{"formula": "trigonal NaGa3SnP4", "sg": "P3m1, no. 156", "case": "temperature: 300", "xc": "Boltzmann equation in the hybrid HSE06", "HSE06-BTE ⟨κl⟩ at room temperature [W/m-K]": 7.55, "smallest principal value of the HSE06 BTE lattice thermal conductivity tensor at room temperature [W/m-K]": 1.36, "max-to-min anisotropy ratio of the phonon thermal conductivity at room temperature from HSE06 BTE calculations": 7.84, "mean relative phonon linewidth at room temperature (BTE, HSE06) [%]": 1.01, "relative coherence contribution to the lattice thermal conductivity at room temperature (BTE, HSE06) [%]": 1.07}
{"formula": "monoclinic BaCu2O4", "sg": "C2/m, no. 12", "case": "temperature: 300", "xc": "Boltzmann equation in the hybrid HSE06", "HSE06-BTE ⟨κl⟩ at room temperature [W/m-K]": 9.03, "smallest principal value of the HSE06 BTE lattice thermal conductivity tensor at room temperature [W/m-K]": 1.45, "max-to-min anisotropy ratio of the phonon thermal conductivity at room temperature from HSE06 BTE calculations": 16.33, "mean relative phonon linewidth at room temperature (BTE, HSE06) [%]": 2.50, "relative coherence contribution to the lattice thermal conductivity at room temperature (BTE, HSE06) [%]": 5.98}
{"formula": "rhombohedral B6P", "sg": "R-3m, no. 166", "case": "temperature: 300, grain: 20", "xc": "Boltzmann equation in the hybrid HSE06", "HSE06-BTE ⟨κl⟩ at room temperature [W/m-K]": 221.40, "smallest principal value of the HSE06 BTE lattice thermal conductivity tensor at room temperature [W/m-K]": 206.12, "max-to-min anisotropy ratio of the phonon thermal conductivity at room temperature from HSE06 BTE calculations": 1.11, "mean relative phonon linewidth at room temperature (BTE, HSE06) [%]": 0.13, "relative coherence contribution to the lattice thermal conductivity at room temperature (BTE, HSE06) [%]": 0.12, "average lattice thermal conductivity at room temperature for a grain size of 20 nm (HSE06) [W/m-K]": 17.7, "measured": "thermal conductivity 0.38 W/(cm K) (rhombohedral)"}
{"formula": "hexagonal PbSnIr2O6", "sg": "P63/m, no. 176", "case": "temperature: 300", "xc": "Boltzmann equation in the hybrid HSE06", "HSE06-BTE ⟨κl⟩ at room temperature [W/m-K]": 11.02, "smallest eigenvalue of the HSE06 κl tensor at room temperature [W/m-K]": 2.61, "ratio of the largest to the smallest principal lattice thermal conductivity at room temperature calculated with the HSE06 hybrid functional": 5.8, "mean fractional phonon linewidth ⟨Γ/ω⟩ at room temperature from HSE06 [%]": 0.9, "relative coherence contribution to the lattice thermal conductivity at room temperature (BTE, HSE06) [%]": 3.31}
{"formula": "monoclinic CaCeCu2O4", "sg": "C2/m, no. 12", "case": "temperature: 300, grain: 50", "xc": "Boltzmann equation in the hybrid HSE06", "HSE06-BTE ⟨κl⟩ at room temperature [W/m-K]": 12.45, "smallest principal value of the HSE06 BTE lattice thermal conductivity tensor at room temperature [W/m-K]": 8.26, "max-to-min anisotropy ratio of the phonon thermal conductivity at room temperature from HSE06 BTE calculations": 2.22, "mean relative phonon linewidth at room temperature (BTE, HSE06) [%]": 2.13, "relative coherence contribution to the lattice thermal conductivity at room temperature (BTE, HSE06) [%]": 1.59, "average lattice thermal conductivity at room temperature for a grain size of 50 nm (HSE06) [W/m-K]": 5.1}
{"formula": "tetragonal SrSe3", "sg": "P-421m, no. 113", "case": "temperature: 300", "xc": "Boltzmann equation in the hybrid HSE06", "HSE06-BTE ⟨κl⟩ at room temperature [W/m-K]": 0.81, "smallest principal value of the HSE06 BTE lattice thermal conductivity tensor at room temperature [W/m-K]": 0.79, "max-to-min anisotropy ratio of the phonon thermal conductivity at room temperature from HSE06 BTE calculations": 1.04, "mean relative phonon linewidth at room temperature (BTE, HSE06) [%]": 4.48, "relative coherence contribution to the lattice thermal conductivity at room temperature (BTE, HSE06) [%]": 15.63}
{"formula": "calcite-type GaBO3", "sg": "R-3c", "case": "temperature: 300", "xc": "Boltzmann equation in the hybrid HSE06", "HSE06-BTE ⟨κl⟩ at room temperature [W/m-K]": 15.63, "smallest eigenvalue of the HSE06 κl tensor at room temperature [W/m-K]": 15.5, "max-to-min anisotropy ratio of the phonon thermal conductivity at room temperature from HSE06 BTE calculations": 1.02, "mean relative phonon linewidth at room temperature (BTE, HSE06) [%]": 1.16, "relative coherence contribution to the lattice thermal conductivity at room temperature (BTE, HSE06) [%]": 2.58}
{"formula": "KLa2Ga3GeAs4O2", "sg": "P21/m", "case": "temperature: 300", "xc": "Boltzmann equation in the hybrid HSE06", "HSE06-BTE ⟨κl⟩ at room temperature [W/m-K]": 5.03, "smallest principal value of the HSE06 BTE lattice thermal conductivity tensor at room temperature [W/m-K]": 2.13, "max-to-min anisotropy ratio of the phonon thermal conductivity at room temperature from HSE06 BTE calculations": 3.23, "mean relative phonon linewidth at room temperature (BTE, HSE06) [%]": 1.23, "relative coherence contribution to the lattice thermal conductivity at room temperature (BTE, HSE06) [%]": 5.67}
{"formula": "Mg2NbO2F3", "sg": "Pmn21", "case": "temperature: 300", "xc": "Boltzmann equation in the hybrid HSE06", "HSE06-BTE ⟨κl⟩ at room temperature [W/m-K]": 10.55, "smallest principal value of the HSE06 BTE lattice thermal conductivity tensor at room temperature [W/m-K]": 2.37, "max-to-min anisotropy ratio of the phonon thermal conductivity at room temperature from HSE06 BTE calculations": 8.14, "mean relative phonon linewidth at room temperature (BTE, HSE06) [%]": 1.33, "relative coherence contribution to the lattice thermal conductivity at room temperature (BTE, HSE06) [%]": 3.39}
{"formula": "NaAuS", "sg": "C2/m", "case": "temperature: 300", "xc": "Boltzmann equation in the hybrid HSE06", "remark": "relaxed again to an a axis 9% longer than its try's", "HSE06-BTE ⟨κl⟩ at room temperature [W/m-K]": 1.29, "smallest principal value of the HSE06 BTE lattice thermal conductivity tensor at room temperature [W/m-K]": 0.89, "max-to-min anisotropy ratio of the phonon thermal conductivity at room temperature from HSE06 BTE calculations": 2.25, "mean fractional phonon linewidth ⟨Γ/ω⟩ at room temperature from HSE06 [%]": 5.6, "off-diagonal share of the phonon thermal conductivity at room temperature calculated with HSE06 [%]": 11}
{"formula": "monoclinic GaCrVO4Cl", "sg": "C2/m, no. 12", "case": "temperature: 300", "xc": "Boltzmann equation in the hybrid HSE06", "remark": "without scattering by spins", "HSE06-BTE ⟨κl⟩ at room temperature [W/m-K]": 17.03, "smallest eigenvalue of the HSE06 κl tensor at room temperature [W/m-K]": 5.82, "ratio of the largest to the smallest principal lattice thermal conductivity at room temperature calculated with the HSE06 hybrid functional": 5.9}
{"formula": "KCuO2", "sg": "Cmcm", "case": "temperature: 300", "xc": "Boltzmann equation in the hybrid HSE06", "HSE06-BTE ⟨κl⟩ at room temperature [W/m-K]": 6.50, "smallest principal value of the HSE06 BTE lattice thermal conductivity tensor at room temperature [W/m-K]": 1.81, "max-to-min anisotropy ratio of the phonon thermal conductivity at room temperature from HSE06 BTE calculations": 8.19, "mean relative phonon linewidth at room temperature (BTE, HSE06) [%]": 2.70, "relative coherence contribution to the lattice thermal conductivity at room temperature (BTE, HSE06) [%]": 5.00}
{"formula": "tetragonal ordered Ga0.5Al0.5P", "sg": "I-42d, no. 122", "case": "temperature: 300", "xc": "Boltzmann equation in the hybrid HSE06", "HSE06-BTE ⟨κl⟩ at room temperature [W/m-K]": 46.03, "smallest eigenvalue of the HSE06 κl tensor at room temperature [W/m-K]": 45.6, "max-to-min anisotropy ratio of the phonon thermal conductivity at room temperature from HSE06 BTE calculations": 1.03, "mean relative phonon linewidth at room temperature (BTE, HSE06) [%]": 0.47, "relative coherence contribution to the lattice thermal conductivity at room temperature (BTE, HSE06) [%]": 0.51}
{"formula": "tetragonal RbCuO", "sg": "I4/mmm, no. 139", "case": "temperature: 300", "xc": "Boltzmann equation in the hybrid HSE06", "HSE06-BTE ⟨κl⟩ at room temperature [W/m-K]": 1.46, "smallest principal value of the HSE06 BTE lattice thermal conductivity tensor at room temperature [W/m-K]": 1.45, "max-to-min anisotropy ratio of the phonon thermal conductivity at room temperature from HSE06 BTE calculations": 1.02, "mean fractional phonon linewidth ⟨Γ/ω⟩ at room temperature from HSE06 [%]": 4.1, "off-diagonal share of the phonon thermal conductivity at room temperature calculated with HSE06 [%]": 12}
{"formula": "rhombohedral Ag2NiTeO6", "sg": "R3, no. 146", "case": "temperature: 300", "xc": "Boltzmann equation in the hybrid HSE06", "HSE06-BTE ⟨κl⟩ at room temperature [W/m-K]": 2.60, "smallest principal value of the HSE06 BTE lattice thermal conductivity tensor at room temperature [W/m-K]": 1.12, "max-to-min anisotropy ratio of the phonon thermal conductivity at room temperature from HSE06 BTE calculations": 2.99, "mean fractional phonon linewidth ⟨Γ/ω⟩ at room temperature from HSE06 [%]": 2.4, "off-diagonal share of the phonon thermal conductivity at room temperature calculated with HSE06 [%]": 8.00}
{"formula": "cubic RbBaSnNbO6", "sg": "F-43m, no. 216", "case": "temperature: 300", "xc": "Boltzmann equation in the hybrid HSE06", "HSE06-BTE ⟨κl⟩ at room temperature [W/m-K]": 8.50, "smallest principal value of the HSE06 BTE lattice thermal conductivity tensor at room temperature [W/m-K]": 8.50, "max-to-min anisotropy ratio of the phonon thermal conductivity at room temperature from HSE06 BTE calculations": 1.00, "mean relative phonon linewidth at room temperature (BTE, HSE06) [%]": 1.80, "relative coherence contribution to the lattice thermal conductivity at room temperature (BTE, HSE06) [%]": 5.00}
{"formula": "2H-MoS2", "case": "temperature: 300", "xc": "Boltzmann equation in the hybrid HSE06+D3", "remark": "relaxed again to a volume 8% smaller than its try's", "HSE06-BTE ⟨κl⟩ at room temperature [W/m-K]": 77.55, "smallest principal value of the HSE06 BTE lattice thermal conductivity tensor at room temperature [W/m-K]": 7.86, "max-to-min anisotropy ratio of the phonon thermal conductivity at room temperature from HSE06 BTE calculations": 14.30, "mean relative phonon linewidth at room temperature (BTE, HSE06) [%]": 0.15, "relative coherence contribution to the lattice thermal conductivity at room temperature (BTE, HSE06) [%]": 0.09, "measured": "thermal conductivity 52 W/(m K) (298 K, few-layer)"}
{"formula": "triclinic Be2Nb2O7", "sg": "P-1, no. 2", "case": "temperature: 300", "xc": "Boltzmann equation in the hybrid HSE06", "HSE06-BTE ⟨κl⟩ at room temperature [W/m-K]": 9.90, "smallest principal value of the HSE06 BTE lattice thermal conductivity tensor at room temperature [W/m-K]": 8.79, "max-to-min anisotropy ratio of the phonon thermal conductivity at room temperature from HSE06 BTE calculations": 1.27, "mean relative phonon linewidth at room temperature (BTE, HSE06) [%]": 2.28, "relative coherence contribution to the lattice thermal conductivity at room temperature (BTE, HSE06) [%]": 5.04}
{"formula": "trigonal Mg3Sb2", "sg": "P-3m1, no. 164", "case": "temperature: 300", "xc": "Boltzmann equation in the hybrid HSE06", "HSE06-BTE ⟨κl⟩ at room temperature [W/m-K]": 1.37, "smallest principal value of the HSE06 BTE lattice thermal conductivity tensor at room temperature [W/m-K]": 1.34, "max-to-min anisotropy ratio of the phonon thermal conductivity at room temperature from HSE06 BTE calculations": 1.06, "mean relative phonon linewidth at room temperature (BTE, HSE06) [%]": 7.81, "relative coherence contribution to the lattice thermal conductivity at room temperature (BTE, HSE06) [%]": 11.60, "measured": "thermal conductivity 1.4 W/(m K) (300 K, lattice part, undoped p-type, approximate)"}
{"formula": "tetragonal GaSbO4", "sg": "I41md, no. 109", "case": "temperature: 300", "xc": "Boltzmann equation in the hybrid HSE06", "HSE06-BTE ⟨κl⟩ at room temperature [W/m-K]": 25.18, "smallest eigenvalue of the HSE06 κl tensor at room temperature [W/m-K]": 23.6, "max-to-min anisotropy ratio of the phonon thermal conductivity at room temperature from HSE06 BTE calculations": 1.20, "mean relative phonon linewidth at room temperature (BTE, HSE06) [%]": 1.07, "relative coherence contribution to the lattice thermal conductivity at room temperature (BTE, HSE06) [%]": 2.27}
{"formula": "monoclinic CaCo2O4", "sg": "P21/m, no. 11", "case": "temperature: 300", "xc": "Boltzmann equation in the hybrid HSE06", "HSE06-BTE ⟨κl⟩ at room temperature [W/m-K]": 31.75, "smallest principal value of the HSE06 BTE lattice thermal conductivity tensor at room temperature [W/m-K]": 15.48, "max-to-min anisotropy ratio of the phonon thermal conductivity at room temperature from HSE06 BTE calculations": 2.72, "mean relative phonon linewidth at room temperature (BTE, HSE06) [%]": 0.49, "relative coherence contribution to the lattice thermal conductivity at room temperature (BTE, HSE06) [%]": 1.01}
{"formula": "rhombohedral NaTa3Ir3CuSnGeSb2", "sg": "R3m, no. 160", "case": "temperature: 300", "xc": "Boltzmann equation in the hybrid HSE06", "HSE06-BTE ⟨κl⟩ at room temperature [W/m-K]": 7.72, "mean fractional phonon linewidth ⟨Γ/ω⟩ at room temperature from HSE06 [%]": 0.5, "relative coherence contribution to the lattice thermal conductivity at room temperature (BTE, HSE06) [%]": 1.30}
{"formula": "tetragonal ZnBeS2", "sg": "I-42d, no. 122", "case": "temperature: 300", "xc": "Boltzmann equation in the hybrid HSE06", "HSE06-BTE ⟨κl⟩ at room temperature [W/m-K]": 21.16, "smallest eigenvalue of the HSE06 κl tensor at room temperature [W/m-K]": 20.9, "max-to-min anisotropy ratio of the phonon thermal conductivity at room temperature from HSE06 BTE calculations": 1.02, "mean relative phonon linewidth at room temperature (BTE, HSE06) [%]": 0.64, "relative coherence contribution to the lattice thermal conductivity at room temperature (BTE, HSE06) [%]": 0.58}
{"formula": "monoclinic MgSnVO3F3", "sg": "P21, no. 4", "case": "temperature: 300", "xc": "Boltzmann equation in the hybrid HSE06", "remark": "without scattering by spins", "HSE06-BTE ⟨κl⟩ at room temperature [W/m-K]": 9.78, "smallest principal value of the HSE06 BTE lattice thermal conductivity tensor at room temperature [W/m-K]": 4.59, "max-to-min anisotropy ratio of the phonon thermal conductivity at room temperature from HSE06 BTE calculations": 3.70}
{"formula": "orthorhombic BiMnTiO5", "sg": "Pbam, no. 55", "case": "temperature: 300", "xc": "Boltzmann equation in the hybrid HSE06", "remark": "without scattering by spins", "HSE06-BTE ⟨κl⟩ at room temperature [W/m-K]": 2.17, "smallest principal value of the HSE06 BTE lattice thermal conductivity tensor at room temperature [W/m-K]": 1.76, "max-to-min anisotropy ratio of the phonon thermal conductivity at room temperature from HSE06 BTE calculations": 1.57}
{"formula": "monoclinic ZnAu2SnS4", "sg": "C2/m, no. 12", "case": "temperature: 300", "xc": "Boltzmann equation in the hybrid HSE06", "HSE06-BTE ⟨κl⟩ at room temperature [W/m-K]": 3.02, "smallest eigenvalue of the HSE06 κl tensor at room temperature [W/m-K]": 1.77, "ratio of the largest to the smallest principal lattice thermal conductivity at room temperature calculated with the HSE06 hybrid functional": 2.9, "mean fractional phonon linewidth ⟨Γ/ω⟩ at room temperature from HSE06 [%]": 4.1, "relative coherence contribution to the lattice thermal conductivity at room temperature (BTE, HSE06) [%]": 5.55}
{"formula": "tetragonal MgTiN2", "sg": "I-42d, no. 122", "case": "temperature: 300", "xc": "Boltzmann equation in the hybrid HSE06", "HSE06-BTE ⟨κl⟩ at room temperature [W/m-K]": 58.79, "smallest eigenvalue of the HSE06 κl tensor at room temperature [W/m-K]": 56.0, "max-to-min anisotropy ratio of the phonon thermal conductivity at room temperature from HSE06 BTE calculations": 1.15, "mean relative phonon linewidth at room temperature (BTE, HSE06) [%]": 0.40, "relative coherence contribution to the lattice thermal conductivity at room temperature (BTE, HSE06) [%]": 0.93}
{"formula": "K2NaTlZn6O8", "sg": "P21", "case": "temperature: 300", "xc": "Boltzmann equation in the hybrid HSE06", "HSE06-BTE ⟨κl⟩ at room temperature [W/m-K]": 1.08, "smallest principal value of the HSE06 BTE lattice thermal conductivity tensor at room temperature [W/m-K]": 0.83, "max-to-min anisotropy ratio of the phonon thermal conductivity at room temperature from HSE06 BTE calculations": 1.66, "mean relative phonon linewidth at room temperature (BTE, HSE06) [%]": 4.39, "relative coherence contribution to the lattice thermal conductivity at room temperature (BTE, HSE06) [%]": 44.55}
{"formula": "spinel Ni2GeO4", "case": "temperature: 300", "xc": "Boltzmann equation in the hybrid HSE06", "remark": "without scattering by spins", "HSE06-BTE ⟨κl⟩ at room temperature [W/m-K]": 33.67, "smallest principal value of the HSE06 BTE lattice thermal conductivity tensor at room temperature [W/m-K]": 33.67, "max-to-min anisotropy ratio of the phonon thermal conductivity at room temperature from HSE06 BTE calculations": 1.00}
{"formula": "monoclinic Y5Bi2O6F9", "sg": "C2, no. 5", "case": "temperature: 300", "xc": "Boltzmann equation in the hybrid HSE06", "HSE06-BTE ⟨κl⟩ at room temperature [W/m-K]": 1.45, "mean fractional phonon linewidth ⟨Γ/ω⟩ at room temperature from HSE06 [%]": 5.5, "off-diagonal share of the phonon thermal conductivity at room temperature calculated with HSE06 [%]": 53}
{"formula": "ScAlO3 perovskite", "case": "temperature: 300, grain: 20", "xc": "Boltzmann equation in the hybrid HSE06", "HSE06-BTE ⟨κl⟩ at room temperature [W/m-K]": 10.90, "smallest principal value of the HSE06 BTE lattice thermal conductivity tensor at room temperature [W/m-K]": 10.14, "max-to-min anisotropy ratio of the phonon thermal conductivity at room temperature from HSE06 BTE calculations": 1.16, "mean relative phonon linewidth at room temperature (BTE, HSE06) [%]": 1.30, "relative coherence contribution to the lattice thermal conductivity at room temperature (BTE, HSE06) [%]": 6.20, "average lattice thermal conductivity at room temperature for a grain size of 20 nm (HSE06) [W/m-K]": 4.9}
{"formula": "GeSi2N4", "sg": "P21/m", "case": "temperature: 300", "xc": "Boltzmann equation in the hybrid HSE06", "HSE06-BTE ⟨κl⟩ at room temperature [W/m-K]": 102.94, "smallest eigenvalue of the HSE06 κl tensor at room temperature [W/m-K]": 62.4, "max-to-min anisotropy ratio of the phonon thermal conductivity at room temperature from HSE06 BTE calculations": 2.73, "mean relative phonon linewidth at room temperature (BTE, HSE06) [%]": 0.20, "relative coherence contribution to the lattice thermal conductivity at room temperature (BTE, HSE06) [%]": 0.00}